Simulation summary

Formula  Space group  Functional  Remark  Result  experimental value
Y4IrAg3  P4/mmm  PET-OMat-S (machine-learned potential)  -  Voigt–Reuss–Hill shear modulus 20.78 GPa; Young's modulus (Voigt–Reuss–Hill average) 56.97 GPa; C11 84.57 GPa; C12 72.86 GPa; C13 61.61 GPa; C33 98.42 GPa  -
Pt5Sn  C2/m  MACE-MPA-0 (machine-learned potential)  -  Voigt–Reuss–Hill shear modulus 36.25 GPa; Young's modulus (Voigt–Reuss–Hill average) 102.7 GPa; VRH Poisson's ratio 0.417; longitudinal sound velocity vl (polycrystalline) 3.710 km s⁻¹; S-wave velocity of the polycrystalline material 1.399 km s⁻¹; Debye temperature from elastic constants 186.2 K  -
BaHfAu2Ga2  P-6m2  PET-OMAD-S (machine-learned potential)  -  Voigt–Reuss–Hill shear modulus 36.66 GPa; Young's modulus (Voigt–Reuss–Hill average) 94.81 GPa; C11 166.8 GPa; C12 72.73 GPa; C13 35.70 GPa; C33 101.3 GPa  -
Ag3Cu2  P4mm  EAM (force field)  -  Voigt–Reuss–Hill shear modulus 37.90 GPa; Young's modulus (Voigt–Reuss–Hill average) 103.2 GPa; C11 196.9 GPa; C12 75.97 GPa; C13 111.6 GPa; C33 134.1 GPa  -
InAlS3  Cmc21  r2SCAN+D3(BJ)  -  Voigt–Reuss–Hill shear modulus 19.12 GPa; Young's modulus (Voigt–Reuss–Hill average) 49.43 GPa; VRH Poisson's ratio 0.292  -
FeCoPt5Ni3  Cm  PET-OMat-S (machine-learned potential)  -  Voigt–Reuss–Hill shear modulus 99.35 GPa; Young's modulus (Voigt–Reuss–Hill average) 250.6 GPa; largest normal-mode wavenumber at the simulation cell's Brillouin-zone center 240.9 cm^-1; enthalpy of mixing ΔH_mix from the C2/m end members Co2Pt5Ni3 and Fe2Pt5Ni3 1.254 meV atom⁻¹; VRH Poisson's ratio 0.261; longitudinal sound velocity vl (polycrystalline) 4.407 km s⁻¹  -
V4CoOs3  Im-3m  MACE-MPA-0 (machine-learned potential)  -  Voigt–Reuss–Hill shear modulus 66.02 GPa; Young's modulus (Voigt–Reuss–Hill average) 181.3 GPa; largest normal-mode wavenumber at the simulation cell's Brillouin-zone center 241.4 cm^-1; enthalpy of mixing ΔH_mix from the Pm-3m end members VCo and VOs -16.84 meV atom⁻¹; VRH Poisson's ratio 0.373; longitudinal sound velocity vl (polycrystalline) 5.007 km s⁻¹  -
TaW5Mo4  P4/mmm  EAM (force field)  -  Voigt–Reuss–Hill shear modulus 130.7 GPa; Young's modulus (Voigt–Reuss–Hill average) 339.9 GPa; C11 458.4 GPa; C12 196.8 GPa; C13 196.7 GPa; C33 458.1 GPa  -
Co4FePtNi12  P-1  MACE-MPA-0 (machine-learned potential)  -  Voigt–Reuss–Hill shear modulus 101.2 GPa; Young's modulus (Voigt–Reuss–Hill average) 262.2 GPa; largest normal-mode wavenumber at the simulation cell's Brillouin-zone center 270.1 cm^-1; enthalpy of mixing ΔH_mix from the C2/m end members Co2FeNi6 and Co2PtNi6 2.484 meV atom⁻¹; VRH Poisson's ratio 0.295; longitudinal sound velocity vl (polycrystalline) 5.991 km s⁻¹  -
Y4Co4InGa  C2  MACE-MPA-0 (machine-learned potential)  -  Voigt–Reuss–Hill shear modulus 36.94 GPa; Young's modulus (Voigt–Reuss–Hill average) 95.98 GPa; largest normal-mode wavenumber at the simulation cell's Brillouin-zone center 223.7 cm^-1; enthalpy of mixing ΔH_mix from the C2/c end members Y2Co2Ga and Y2Co2In 5.438 meV atom⁻¹; VRH Poisson's ratio 0.299; longitudinal sound velocity vl (polycrystalline) 4.394 km s⁻¹  -
Ni6Co3Cu2Al  Immm  MACE-MPA-0 (machine-learned potential)  -  Voigt–Reuss–Hill shear modulus 87.30 GPa; Young's modulus (Voigt–Reuss–Hill average) 225.9 GPa; largest normal-mode wavenumber at the simulation cell's Brillouin-zone center 315.9 cm^-1; enthalpy of mixing ΔH_mix from the Immm end members Ni6Cu5Al and Ni6Co5Al 32.80 meV atom⁻¹; VRH Poisson's ratio 0.293; longitudinal sound velocity vl (polycrystalline) 5.968 km s⁻¹  -
Mn6BSiGe  P-6  MACE-MPA-0 (machine-learned potential)  -  Voigt–Reuss–Hill shear modulus 87.24 GPa; Young's modulus (Voigt–Reuss–Hill average) 215.5 GPa; largest normal-mode wavenumber at the simulation cell's Brillouin-zone center 624.8 cm^-1; enthalpy of mixing ΔH_mix from the P-62m end members Mn6BGe2 and Mn6BSi2 -1.092 meV atom⁻¹; VRH Poisson's ratio 0.235; longitudinal sound velocity vl (polycrystalline) 5.911 km s⁻¹  -
SrPbZr3O8  Cm  r²SCAN  -  Voigt–Reuss–Hill shear modulus 42.17 GPa; Young's modulus (Voigt–Reuss–Hill average) 111.3 GPa; enthalpy of mixing ΔH_mix from the C2/m end members Sr2Zr3O8 and Pb2Zr3O8 -0.005 meV atom⁻¹; VRH Poisson's ratio 0.320; longitudinal sound velocity vl (polycrystalline) 5.289 km s⁻¹; S-wave velocity of the polycrystalline material 2.723 km s⁻¹  -
Ta2Co3Au2  R-3m  MACE-MPA-0 (machine-learned potential)  -  Voigt–Reuss–Hill shear modulus 54.68 GPa; Young's modulus (Voigt–Reuss–Hill average) 147.2 GPa; C11 246.1 GPa; C12 143.4 GPa; C13 105.4 GPa; C33 238.9 GPa  -
Mg2TeCl2  R-3m  rVV10  -  Voigt–Reuss–Hill shear modulus 15.82 GPa; Young's modulus (Voigt–Reuss–Hill average) 39.95 GPa; C11 73.01 GPa; C12 23.22 GPa  -
Co6Pd  R-3m  PET-OMat-S (machine-learned potential)  -  Voigt–Reuss–Hill shear modulus 91.87 GPa; Young's modulus (Voigt–Reuss–Hill average) 234.3 GPa; C11 332.4 GPa; C12 118.3 GPa; C13 81.60 GPa; C33 338.4 GPa  -
TaW5Au2  P-4m2  PET-OMAD-S (machine-learned potential)  -  Voigt–Reuss–Hill shear modulus 70.13 GPa; Young's modulus (Voigt–Reuss–Hill average) 193.1 GPa; largest normal-mode wavenumber at the simulation cell's Brillouin-zone center 237.6 cm^-1; enthalpy of mixing ΔH_mix from the Pm-3n end members W3Au and Ta3Au -5.529 meV atom⁻¹; VRH Poisson's ratio 0.377; longitudinal sound velocity vl (polycrystalline) 4.284 km s⁻¹  -
FrCs3CuBr3  Amm2  PET-MAD-S 1.6 (machine-learned potential)  -  Voigt–Reuss–Hill shear modulus 5.20 GPa; Young's modulus (Voigt–Reuss–Hill average) 13.15 GPa; largest normal-mode wavenumber at the simulation cell's Brillouin-zone center 74.31 cm^-1; enthalpy of mixing ΔH_mix from the Cmmm end members Fr4CuBr3 and Cs4CuBr3 1.290 meV atom⁻¹; VRH Poisson's ratio 0.265; longitudinal sound velocity vl (polycrystalline) 2.038 km s⁻¹  -
CsRbMn2Br6  P-6m2  PBEsol  not the ground state  Voigt–Reuss–Hill shear modulus 4.22 GPa; Young's modulus (Voigt–Reuss–Hill average) 11.60 GPa; largest normal-mode wavenumber at the simulation cell's Brillouin-zone center 225.2 cm^-1; largest local magnetic moment (spin contribution) 4.455 μB; enthalpy of mixing ΔH_mix from the P63/mmc end members CsMnBr3 and RbMnBr3 0.644 meV atom⁻¹; VRH Poisson's ratio 0.374  -
La2Pd4InAl  P-3m1  PET-OMat-S (machine-learned potential)  -  Voigt–Reuss–Hill shear modulus 28.07 GPa; Young's modulus (Voigt–Reuss–Hill average) 75.40 GPa; C11 133.8 GPa; C12 76.44 GPa; C13 53.31 GPa; C33 102.3 GPa  -
BaMg3Ga2  C2/m  MACE-MPA-0 (machine-learned potential)  -  Voigt–Reuss–Hill shear modulus 17.80 GPa; Young's modulus (Voigt–Reuss–Hill average) 45.34 GPa; VRH Poisson's ratio 0.274; longitudinal sound velocity vl (polycrystalline) 3.923 km s⁻¹; S-wave velocity of the polycrystalline material 2.189 km s⁻¹; Debye temperature from elastic constants 244.8 K  -
Rb4K2AsP  C2/m  MACE-MPA-0 (machine-learned potential)  -  Voigt–Reuss–Hill shear modulus 7.61 GPa; Young's modulus (Voigt–Reuss–Hill average) 19.43 GPa; largest normal-mode wavenumber at the simulation cell's Brillouin-zone center 163.5 cm^-1; enthalpy of mixing ΔH_mix from the P63/mmc end members Rb2KAs and Rb2KP 0.392 meV atom⁻¹; VRH Poisson's ratio 0.277; longitudinal sound velocity vl (polycrystalline) 3.018 km s⁻¹  -
Mg2Pd3Sn  C2/m  PET-OMAD-S (machine-learned potential)  -  Voigt–Reuss–Hill shear modulus 36.03 GPa; Young's modulus (Voigt–Reuss–Hill average) 97.53 GPa; C11 179.4 GPa; C12 80.40 GPa; C13 68.77 GPa; C33 202.8 GPa  -
Cd4S2TeSe  I-4  HSE06  -  Voigt–Reuss–Hill shear modulus 16.89 GPa; Young's modulus (Voigt–Reuss–Hill average) 45.70 GPa; enthalpy of mixing ΔH_mix from the I-42d end members Cd2SSe and Cd2STe 4.739 meV atom⁻¹; VRH Poisson's ratio 0.353; longitudinal sound velocity vl (polycrystalline) 3.768 km s⁻¹; S-wave velocity of the polycrystalline material 1.798 km s⁻¹  -
Sc2HfO5  Cmcm  SevenNet-l3i5+D3(BJ) (machine-learned potential)  -  Voigt–Reuss–Hill shear modulus 60.19 GPa; Young's modulus (Voigt–Reuss–Hill average) 161.0 GPa; largest normal-mode wavenumber at the simulation cell's Brillouin-zone center 734.7 cm^-1; VRH Poisson's ratio 0.338; longitudinal sound velocity vl (polycrystalline) 6.764 km s⁻¹; S-wave velocity of the polycrystalline material 3.350 km s⁻¹  -
3R-tungsten diselenide  -  rev-vdW-DF2  -  Voigt–Reuss–Hill shear modulus 35.70 GPa; Young's modulus (Voigt–Reuss–Hill average) 86.56 GPa; C11 191.6 GPa; C12 38.83 GPa; C13 14.28 GPa; C33 44.93 GPa  WSe2 (P63/mmc): Young's modulus = 258.6 GPa (monolayer)
Hf3Zr3Ir4Cu2  C2/m  SevenNet-0 (machine-learned potential)  doubtful: it relaxed to a cell whose proportions differ from the given one's by over 8%  Voigt–Reuss–Hill shear modulus 21.43 GPa; Young's modulus (Voigt–Reuss–Hill average) 61.44 GPa; largest normal-mode wavenumber at the simulation cell's Brillouin-zone center 179.0 cm^-1; VRH Poisson's ratio 0.433; longitudinal sound velocity vl (polycrystalline) 3.711 km s⁻¹; S-wave velocity of the polycrystalline material 1.272 km s⁻¹  -
ordered Cs1.5Na1.5As  R-3m  SevenNet-l3i5 (machine-learned potential)  -  Voigt–Reuss–Hill shear modulus 5.49 GPa; Young's modulus (Voigt–Reuss–Hill average) 14.35 GPa; C11 18.00 GPa; C12 7.49 GPa; C13 8.70 GPa; C33 29.07 GPa  -
Ba3Be3AsP2H3  R3  SevenNet-l3i5 (machine-learned potential)  -  Voigt–Reuss–Hill shear modulus 29.39 GPa; Young's modulus (Voigt–Reuss–Hill average) 76.52 GPa; largest normal-mode wavenumber at the simulation cell's Brillouin-zone center 1494 cm^-1; enthalpy of mixing ΔH_mix from the P3m1 end members BaBePH and BaBeAsH -1.424 meV atom⁻¹; VRH Poisson's ratio 0.302; longitudinal sound velocity vl (polycrystalline) 4.848 km s⁻¹  -
Ga3As2N  Cmc21  r²SCAN  -  Voigt–Reuss–Hill shear modulus 61.20 GPa; Young's modulus (Voigt–Reuss–Hill average) 152.4 GPa; enthalpy of mixing ΔH_mix from the P63mc end members GaN and GaAs 128.7 meV atom⁻¹; VRH Poisson's ratio 0.245; empirically predicted hardness HV 9.241 GPa; longitudinal sound velocity vl (polycrystalline) 5.648 km s⁻¹  -
Ta2V3Re6Si  Amm2  PET-MAD-S 1.6 (machine-learned potential)  -  Voigt–Reuss–Hill shear modulus 94.44 GPa; Young's modulus (Voigt–Reuss–Hill average) 248.8 GPa; largest normal-mode wavenumber at the simulation cell's Brillouin-zone center 287.3 cm^-1; enthalpy of mixing ΔH_mix from the Cmmm end members V5Re6Si and Ta5Re6Si 36.31 meV atom⁻¹; VRH Poisson's ratio 0.317; longitudinal sound velocity vl (polycrystalline) 4.729 km s⁻¹  -
AgIBr2  C2/m  PBEsol  -  Voigt–Reuss–Hill shear modulus 6.23 GPa; Young's modulus (Voigt–Reuss–Hill average) 17.16 GPa; VRH Poisson's ratio 0.378; longitudinal sound velocity vl (polycrystalline) 2.404 km s⁻¹; S-wave velocity of the polycrystalline material 1.066 km s⁻¹; Debye temperature from elastic constants 115.4 K  -